amorphous oxide of Ga and Zn in the atomic ratio 5:1, Ga atom (bonded to 5 O; 2.75 Å from the defect) at interstitial H (charge +1; as a hydroxyl; nearest metals Ga at 2.4 Å, Zn at 2.5 Å, Zn at 2.5 Å, Ga at 2.6 Å and Ga at 2.8 Å) | r²SCAN (remark: such values missed their lab check; a learned potential made the glass) | quadrupole coupling C_Q of ⁷¹Ga 23.5 MHz | field-gradient asymmetry η 0.62
amorphous oxide of In and Ga in the atomic ratio 1:5, Ga atom (bonded to 4 O; to 5 O without the defect; 2.24 Å from the defect) at an O vacancy holding one H (charge -1; as H on metal; the missing O was bonded to 1 In and 2 Ga; nearest metals Ga at 1.6 Å, In at 1.7 Å, Ga at 2.2 Å, Ga at 3.3 Å and In at 3.4 Å) | r²SCAN (remark: such values missed their lab check; a learned potential made the glass; metals trap two of the electrons, and in HSE06 such forms are almost never as stable as charge +1; includes a lasting rearrangement of the glass) | quadrupole coupling C_Q of ⁷¹Ga 25.1 MHz | field-gradient asymmetry η 0.14
amorphous oxide with a metal composition of In:Ga:Zn = 3:1:2, Ga atom (bonded to 4 O; 3.42 Å from the defect) at an O vacancy with one H 2.1 Å away (charge -1; as H on metal; the missing O was bonded to 3 In; the metals nearest to the vacant site are In at 1.8 Å, In at 2.1 Å, In at 2.5 Å, In at 3.7 Å and In at 3.7 Å) | r²SCAN (remark: such values missed their lab check; a learned potential made the glass; the structure isn't a minimum in HSE06; it may ionize in a larger cell; metals trap two of the electrons, and in HSE06 such forms are almost never as stable as charge +1; the sign means little, as η is near 1) | quadrupole coupling C_Q of ⁷¹Ga -13.1 MHz | field-gradient asymmetry η 0.97
amorphous oxide of Ga and Zn in the atomic ratio 1:1, Ga atom (bonded to 4 O at 1.82 to 1.87 Å), defect-free, melt-quenched sample 4 | LAK on r2SCAN geometries (remark: such values missed their lab check; a learned potential made the glass) | quadrupole coupling C_Q of ⁷¹Ga -13.4 MHz